Computed values

crystal  symmetry  theory  result
Tl3Hg2USe6  C2/m  r2SCAN+rVV10  Tl 6s orbital occupancy per atom 1.9; centre of gravity of the occupied Tl 6s states with respect to the top of the valence band -4.38 eV; Tl 6p orbital occupancy per atom 1.0; Hg 5d orbital occupancy per atom 9.9; centre of gravity of the occupied Hg 5d states with respect to the top of the valence band -6.60 eV; U 6d orbital occupancy per atom 2.6
Li2Ba2ThS5  C2/m, no. 12  r2SCAN+rVV10 shifted to the HSE06 gap  direct optical absorption onset E_onset at 1 μm⁻¹ 3.32 eV; theoretical absorption onset relative to the band gap 0.65 eV; direct optical absorption onset E_onset at 10 μm⁻¹ 4.12 eV; direct absorption coefficient at 589 nm 0.00 per μm; maximum theoretical PV efficiency for a 0.5-micrometer-thick absorber (direct absorption only) 2.2 %
Pd6Ag5Bi  Immm, no. 71  r2SCAN meta-GGA  DOS at the Fermi level 0.28 per eV per atom
Ca2CuZn  P4/mmm, no. 123  r2SCAN meta-GGA  NN Ca–Cu separation 3.08 Å; NN Ca–Zn separation 3.14 Å
RbNaTcO4  I-4, no. 82  r2SCAN meta-GGA  theoretical bandgap 0.22 eV
Sc5Mg2Ni2Rh  P4/mbm, no. 127  r2SCAN meta-GGA  C11 114 GPa; C12 70.2 GPa; C13 65.1 GPa; C33 138 GPa; C44 37.6 GPa; C66 31.2 GPa
Sr2LaPaP4  P2/m, no. 10  r2SCAN+rVV10  La 5d orbital occupancy per atom 2.0; La 4f orbital occupancy per atom 0.2; centre of gravity of the occupied La 4f states with respect to the top of the valence band -1.05 eV; Pa 6d orbital occupancy per atom 2.9; Pa 5f orbital occupancy per atom 1.6; centre of gravity of the occupied Pa 5f states with respect to the top of the valence band -1.02 eV
Ca5FePb3  P6_3/mcm, no. 193  r2SCAN meta-GGA  Fe 3d orbital occupancy per atom 6.6; Fe 3d-band center vs. E_F (occupied states) -2.89 eV; Pb 6s orbital occupancy per atom 1.8; Pb 6s-band center vs. E_F (occupied states) -8.37 eV; Pb 6p orbital occupancy per atom 4.0; Pb 6p-band center vs. E_F (occupied states) -1.44 eV
LaBi4Fe5O15  P1, no. 1  r2SCAN+U  electron band mass 5.90 m_0
Pt2MnIn  I4/mmm, no. 139  r2SCAN meta-GGA  orbital-resolved DOS at E_F for Pt 5d (eV⁻¹ per Pt atom) 0.16; orbital-resolved DOS at E_F for Mn 3d (eV⁻¹ per Mn atom) 0.33; orbital-resolved DOS at E_F for In 5s (eV⁻¹ per In atom) 0.036; orbital-resolved DOS at E_F for In 5p (eV⁻¹ per In atom) 0.32
La2O2(O2)  C2/m  r2SCAN meta-GGA  G 53.4 GPa; Young's modulus E 141 GPa; lateral contraction ratio ν 0.32; mass density 6.10 g/cm3; K 127 GPa; universal elastic anisotropy (A_U) 0.30
Y2Rh5InSi2  P4/mbm, no. 127  r2SCAN meta-GGA  EFG V_zz (Y) -5.74 ×10²¹ V/m²; η of the EFG at Y 0.76; EFG V_zz (In) 4.35 ×10²¹ V/m²; η of the EFG at In 0.00; absolute value of eQV_zz/h at the indium nucleus 81.2 MHz; highest NQR transition frequency for In 13.5 MHz
Na2AcScTe4  P2/m, no. 10  r2SCAN+rVV10  heat of formation -1.48 eV atom⁻¹
Na2MnHf2Se6  C2/m, no. 12  r2SCAN+rVV10  E_above_hull 7 meV atom⁻¹; energy of cohesion 4.63 eV atom⁻¹; mass density 5.84 g/cm3; spin-orbit-corrected formation energy per atom -1.416 eV atom⁻¹
Fr3Mg2H7  I4/mmm  r2SCAN meta-GGA  V/N 18.7 Å^3/atom
VSiSb  P4/nmm  r2SCAN meta-GGA  density of states at the Fermi level with spin-orbit coupling 0.19 per eV per atom
Co3Ni12Ga  P4/mmm  r2SCAN meta-GGA  avg. Bader vol. (Co) 10.3 Å^3; avg. Bader vol. (Ni) 10.8 Å^3; avg. Bader vol. (Ga) 10.9 Å^3
Cs2SnIBr3  I4mm, no. 107  r2SCAN+rVV10  Cs 5p orbital occupancy per atom 6.0; centre of gravity of the occupied Cs 5p states with respect to the top of the valence band -8.87 eV; Sn 5s orbital occupancy per atom 1.9; centre of gravity of the occupied Sn 5s states with respect to the top of the valence band -5.98 eV; Sn 5p orbital occupancy per atom 1.6; I 5p orbital occupancy per atom 5.6
MgAg3Al  P2_1/c, no. 14  r2SCAN meta-GGA  EFG V_zz (Mg) -0.23 ×10²¹ V/m²; η of the EFG at Mg 0.77; absolute value of eQV_zz/h at the magnesium nucleus 1.10 MHz; highest NQR transition frequency for Mg 0.302 MHz; EFG V_zz (Al) 0.57 ×10²¹ V/m²; η of the EFG at Al 0.91
Ca2Zn3Al5  P-4m2, no. 115  r2SCAN meta-GGA  DOS at the Fermi level 0.27 per eV per atom
Cs2Li2CeO4  C2/m  r2SCAN + spin-orbit coupling  spin-splitting energy ΔE (VB) 0.00 meV; linear-in-k valence-band spin-splitting parameter 0.00 eV Å; spin-splitting energy ΔE (CB) 0.00 meV; spin-splitting coefficient α_CB 0.00 eV Å
Zn2Ti3O8  R-3m  r2SCAN meta-GGA  m_e* (DOS) 0.90 m_0; N_C (300 K) 2.1e+19 cm^-3; energy difference between the first and second conduction bands 0.09 eV; effective mass of holes 2.1 m_0; m_h* (DOS) 4.5 m_0; valence band effective density of states N_v at 300 K 2.4e+20 cm^-3
TaMoRh6  P4/mmm, no. 123  r2SCAN meta-GGA  EFG V_zz (Ta) -1.24 ×10²¹ V/m²; η of the EFG at Ta 0.00; absolute value of eQV_zz/h at the tantalum nucleus 95.3 MHz; highest NQR transition frequency for Ta 20.4 MHz; EFG V_zz (Mo) 0.73 ×10²¹ V/m²; η of the EFG at Mo 0.00
SrCuGaSi2  I-4m2, no. 119  r2SCAN meta-GGA  EFG V_zz (Sr) 1.95 ×10²¹ V/m²; η of the EFG at Sr 0.00; absolute value of eQV_zz/h at the strontium nucleus 14.4 MHz; highest NQR transition frequency for Sr 2.39 MHz; EFG V_zz (Cu) -2.43 ×10²¹ V/m²; η of the EFG at Cu 0.00
C13H11FO4  P-1, no. 2  r2SCAN+rVV10  G 6.3 GPa; Young's modulus E 16.4 GPa; lateral contraction ratio ν 0.30; mass density 1.53 g/cm3; K 12.1 GPa; universal elastic anisotropy (A_U) 4.7
CsTl2Sb2Cl9  P-3m1, no. 164  r2SCAN + spin-orbit coupling  spin-splitting energy ΔE (VB) 0.00 meV; linear-in-k valence-band spin-splitting parameter 0.00 eV Å; spin-splitting energy ΔE (CB) 0.00 meV; spin-splitting coefficient α_CB 0.00 eV Å
ordered MoTe1.5Se0.5  P3m1, no. 156  r2SCAN+rVV10  E_above_hull 21 meV atom⁻¹; energy of cohesion 4.10 eV atom⁻¹; mass density 7.44 g/cm3; spin-orbit-corrected formation energy per atom -0.390 eV atom⁻¹
Cs4AuSe  I41/amd  r2SCAN meta-GGA  lightness (L*) 37; a* -4; CIE b* -15; chroma (C*_ab) 16
Zr4AuC3  P6_3/mmc, no. 194  r2SCAN meta-GGA  bulk modulus 180 GPa
ScHfW4  F-43m, no. 216  r2SCAN meta-GGA  plasma energy 4.08 eV; root mean square (RMS) electron velocity on the Fermi surface 4.39 ×10⁵ m/s; resistivity–mean free path product (ρλ) 15.3 ×10⁻¹⁶ Ω m²
W3Ru  Pm-3n, no. 223  r2SCAN meta-GGA  G 140 GPa; Young's modulus E 367 GPa; lateral contraction ratio ν 0.31; mass density 17.5 g/cm3; K 320 GPa; universal elastic anisotropy (A_U) 0.74
LiTlPaCl6  P-31c, no. 163  HSE06 hybrid DFT  theoretical direct gap E_g^dir 3.40 eV